Calculated properties

hydroxylated (101) face of α-cristobalite SiO2 with 4.9 OH nm⁻² present as single silanols, band of the Si-O stretch of OH bonded to Si (mixed with the bend of OH bonded to Si; motion of the slab's own bonds; the lower in wavenumber of 2 such; 2 modes per cell) at the reacting site before the step O-SiMe3* + AlMe2(OiPr) → O-AlMe(OiPr)* + SiMe4 (earlier: SiMe3(NMe2) binds at O-H and loses NMe2 as HNMe2), A_cell = 1.6 nm² by GGA-PBEsol => mean bond length ⟨r⟩ of the stretching bonds 1.640 Å
alpha-Al2O3 in R-3c, carbon-on-aluminum substitution complexed with a vacancy on the aluminum sublattice, energetically preferred configuration in each charge state by HSEsol (remark: not checked against measurements) => (2-/-) thermodynamic transition level above the valence band edge 1.64 eV, pressure coefficient of the (-1/-2) transition level relative to the valence band maximum 4 meV/GPa, rate of change with pressure of EC − ET for the (-1/-2) level 46 meV/GPa
aminated monoclinic HfO2(001), with 3.8 bridging NH2 and 3.8 bridging OH per nm², reaction N-H* + SiH3(NiPr2) → N-SiH3* + HNiPr2 (first ligand exchange), 1.06 nm² cell by r²SCAN+rVV10 => saddle-point distance R(H···N) of the bond formed in the reaction 1.25 Å, saddle-point distance R(Si···N) of the bond formed in the reaction 2.43 Å, TS bond length of the scissile N-H bond 1.38 Å, TS bond length of the scissile Si-N bond 1.91 Å, TS imaginary frequency (lower bound) 1113 cm⁻¹
elementary step AlI3* → AlI2* + I* on the Al termination of Al3Ti(110) at 10.0 nm⁻² Cl precoverage, lateral cell area: 1.4 nm² by r²SCAN+rVV10//rev-vdW-DF2 (remark: the same calculation in rev-vdW-DF2 missed its lab check on clean surfaces' barriers; the surface itself rearranges; the layer has a lower arrangement that the search missed; may include the slab's own magnetism; may include a further rebuilding of the surface) => activation energy (Ea) relative to the adsorbed reactant state 1.42 eV
hydroxylated monoclinic ZrO2(-111), with 4.5 bridging OH per nm², Si atom (bonded to 3 H and N; one of 2 alike) of intact adsorbed trisilylamine, coverage 0.75 per nm² by HSE06 ΔSCF on r²SCAN+rVV10 geometries (remark: its lab check passed, but had no case like this) => binding energy Eb of the silicon 2p3/2 level with respect to the vacuum level of the surface without adsorbates (calibrated to one measured line) 105.57 eV
reduced-density amorphous InGaZnO4 (ρ = 4.75 g cm⁻³), O atom (neighbours Zn at 2.01 Å (which has 4 O), Zn at 2.02 Å (4 O), In at 2.09 Å (6 O), In at 2.57 Å (6 O)), quenched sample no. 7, free of defects, convolved with a 1 eV broadening function, energies calibrated on the observed peak of ZnO by r²SCAN with half a core hole (remark: not checked against measurements; a learned potential made the glass) => O K-edge absorption cross section at the 1st of 3 peaks 1.36 Mb, σ_abs at O K-edge peak 2 of 3 1.01 Mb, photoabsorption cross-section σ at the 3rd of 3 O K-edge peaks 0.57 Mb
layered hexagonal phase of GaN containing magnesium at 4.17% and tantalum at 2.08% of the cation sites, constrained to stay flat, σ = 0, single SQS configuration, Ga45Mg2TaN48 by r²SCAN+rVV10 (remark: not checked against measurements) => ΔE relative to wurtzite 432.3 meV per formula unit
Rh in Fm-3m, N atom adsorption on the (111) surface, hcp-hollow adsorption of N at a close-packed step (type B, triangular microfacet), binding to 1 Rh in the edge row and 2 in the terrace, N–N spacing 8.0 Å along the step, unreconstructed vicinal (332) with 12.3 Å terraces by GGA-PBEsol => z − z(unrelaxed step edge) 0.95 Å, in-plane offset Δx from the unrelaxed step edge in the step-down direction -1.53 Å, shortest N-Rh interatomic distance 1.87 Å
Si3Ge (P-4m2) with Mn on 2.08% of the Si sites (7.5×10²⁰ cm⁻³), ordered alloy, periodic array of neutral dopants, site beside 2 Si and 2 Ge, at the undoped r2SCAN lattice, site symmetry mm2, no spin-orbit coupling by r²SCAN (remark: not checked against measurements; another form is close in energy, and other methods may prefer it; its carriers are neither clearly free nor bound; the valence band edge is ill-defined) => doping-induced shift of the lowest level of the split valence band edge (majority spin) -0.543 eV, share of the majority-spin VBM spectral weight carried by the lowest split level 18 %, shift due to doping of the second-lowest majority-spin level arising from the splitting of the valence band maximum (VBM) -0.435 eV, spectral weight of the second-lowest-energy component of the split valence band maximum in the majority-spin channel 23 %, change in energy on doping of the third-lowest level split from the valence band edge, majority spin 0.438 eV, third-lowest split VB-edge level spectral weight, majority spin 31 %
the reaction AlI* + H* → Al* + HI* on Al-terminated NiAl(100) by r²SCAN+rVV10//rev-vdW-DF2 (remark: this method puts whole depositions too far uphill) => reaction energy relative to isolated adsorbed species, without coadsorbate interactions 2.12 eV
threefold-coordinated Si atom with one dangling bond and three Si neighbours, near the interface between SiO2 and Si(001), 0.7 Å into the Si from interface 2, total charge -1, reaction: Si-H + H in a bond of the channel → bare Si + H2 by HSE06 + transition-state theory with a kT/h prefactor (remark: one path at one site in one model; the bonds that change differ from those named; this method missed its lab check) => log10 of the ZPE-corrected forward rate constant in s⁻¹ at 125 °C 3.5, log10 of the ZPE-corrected forward rate constant in s⁻¹ at 400 °C 7.6, log10 of the ZPE-corrected reverse rate constant in s⁻¹ at 125 °C 0.3, log10 of the ZPE-corrected reverse rate constant in s⁻¹ at 400 °C 5.7
orthorhombic (Pca2_1) ZrO2(111) ferroelectric capacitor with Ru(0001) electrodes at zero bias, 6 cation planes thick, hcp Ru strained to fit the film, abrupt single-domain model, polarization counted from cubic fluorite, with 1/2 F added for each outermost cation at its top interface, at the bottom electrode by PBEsol with a finer k-mesh on r²SCAN+rVV10 geometries (remark: the same calculation in r2SCAN+rVV10 missed its lab check; rough, as the potential in the film isn't linear; includes any change in the interface's bonding) => ΔφBn on switching P from pointing toward the electrode to pointing away from it -0.13 eV